Calculated properties

Y4Ni2InB6 (space group R-3m) by r2SCAN => magnetization M 0.00 μB/atom
Ba6P3O (space group Cmc21) by r²SCAN+rVV10 (remark: the magnetic order is undecided) => magnetization M 0.09 μB/atom
InGaBi2 (space group I-42d) by r²SCAN+rVV10 => magnetization M 0.00 μB/atom
chalcopyrite MgSnP2 by HSEsol => magnetization M 0.00 μB/atom
CaTi3O7 (space group Pnma) by r2SCAN => magnetization M 0.00 μB/atom
Pd3Ge4 (space group R-3m) by r2SCAN => magnetization M 0.00 μB/atom
antiperovskite Ni3ZnC by r2SCAN (remark: the magnetic order is undecided) => magnetization M 0.07 μB/atom
NaPd2In4 (space group P4/mmm) by r2SCAN => magnetization M 0.00 μB/atom